Computed values

r2SCAN meta-GGA gives ZrNb2O5 (P-1) an E$_{form}$ of -2.97 eV/atom.
r2SCAN+rVV10 gives Sr3PbSe4 (Pm-3m) an E$_{form}$ of -1.96 eV/atom.
r2SCAN meta-GGA predicts that B$_2$Te$_3$S$_6$ (R-3c, no. 167) has an average volume per atom of 30.5 Å^3/atom.
r2SCAN+rVV10 gives Sb$_3$Te$_5$ (R-3m, no. 166) an average volume per atom of 32.0 Å^3/atom.
r2SCAN+U predicts that CuMgO₂ (C2/m, no. 12) has a bulk modulus K of 153 GPa.
r2SCAN meta-GGA predicts that Co$_2$Ru$_5$ intermetallic (R-3m, no. 166) (remark: the magnetic order is undecided) has a magnetic moment per atom of 0.51 μB per atom.
r2SCAN+rVV10 predicts that ReN$_2$H$_8$O$_3$ (P1, no. 1) has an E$_{form}$ of -0.75 eV/atom.
r2SCAN meta-GGA gives the (112) facet of LiPt$_2$Al intermetallic (P4/mmm, no. 123) a surface energy of 1.71 J m-2.
G0W0@HSE06 with spin-orbit coupling predicts that the sodium indium lead antimonide NaIn$_4$PbSb$_3$ (P-43m, no. 215) (start: HSE06) has a G0W0 class margin of 0.87 eV, an E$_{inv}$ (G0W0, negative for inverted bands) of -0.87 eV and a lasting inversion energy E$_{inv}$ at the G_0W_0 level of -0.87 eV.
r2SCAN meta-GGA predicts that Sc2ZrO5 (P63/mmc) has a magnetic moment per atom of 0.00 μB per atom.
r2SCAN meta-GGA gives the cesium cobalt oxide Cs$_2$CoO$_3$ (Cmce, no. 64) a magnetic moment per atom of 0.00 μB per atom.
r2SCAN meta-GGA gives the (10-11) facet of sodium titanium chloride Na$_2$Ti$_3$Cl$_8$ (R-3m, no. 166) a surface energy of 0.34 J m-2.
r2SCAN meta-GGA gives Co$_2$Pd$_3$Zn$_4$ intermetallic (P-3m1, no. 164) (remark: the magnetic order is undecided) a maximum on-site magnetic moment of 1.89 Bohr magnetons, a spontaneous magnetization of 0.00 T, a magnitude of the spin polarisation P at the Fermi energy of 0.00 % and a lowest energy among non-FM spin configurations, referenced to FM of -4 meV per magnetic atom.
r2SCAN+rVV10 gives MnCu₄C₂S₂ (P4̄2m, no. 111) a magnetic moment per atom of 0.00 μB per atom.
r2SCAN+U predicts that the nickel osmium oxide NiOs$_2$O$_6$ (R3, no. 146) has an E$_{form}$ of -1.15 eV/atom.
r2SCAN meta-GGA predicts that Sc2Re (P-3m1) has a calculated density of 7.26 g/cm³, an E$_{compound}$ − E$_{competing}$ phases of 46 meV atom⁻¹, a cohesive energy per atom of 5.34 eV/atom and an electronic density of states at the Fermi level N(E$_F$) of 0.84 per eV per atom.
DFT (PBEsol) predicts that Mg$_6$Co$_5$Zn intermetallic (Imma, no. 74) has an E$_{form}$ of -0.01 eV/atom.
r2SCAN+rVV10 gives Bi$_2$Se$_2$S (Pnma, no. 62) a magnetic moment per atom of 0.00 μB per atom.
r2SCAN meta-GGA predicts that the strontium manganese oxide Sr$_3$MnO$_4$ (Pmn2$_1$, no. 31) has an average volume per atom of 16.0 Å^3/atom.
r2SCAN+U predicts that lithium manganese(III) oxide (LiMnO$_2$) (C2/c, no. 15) has a bulk modulus K of 92 GPa.
r2SCAN+rVV10 predicts that the tin ruthenium selenide Sn$_2$RuSe$_6$ (C2/m, no. 12) (NM calculation) has an average volume per atom of 24.1 Å^3/atom.
DFT (PBEsol) predicts that Fe$_2$CaSrAs$_3$P (Pm, no. 6) has an average volume per atom of 18.9 Å^3/atom.
r2SCAN meta-GGA predicts that RuInSn$_2$ intermetallic (I4/mmm, no. 139) (NM calculation) has an average volume per atom of 22.9 Å^3/atom.
r2SCAN meta-GGA gives the actinium iron phosphide AcFe$_5$P$_3$ (Cmcm, no. 63) an average volume per atom of 14.9 Å^3/atom.